Simulation summary

| Formula | Case | Functional | Remark | Mean bond length in cation layer 1 (counted from the surface, mean of both faces) [Å] | Mean bond length in cation layer 2 (counted from the surface, mean of both faces) [Å] | Mean bond length in cation layer 3 (counted from the surface, mean of both faces) [Å] |
|---|---|---|---|---|---|---|
| a free-standing (211) film of 5 cation layers cut from antipolar orthorhombic (Pbca) HfO2 | indexed on a 10.0 × 5.2 × 5.0 Å cell, at +1.5% biaxial strain, bare | r2SCAN+rVV10 | not checked against measurements | 2.116 | 2.142 | 2.143 |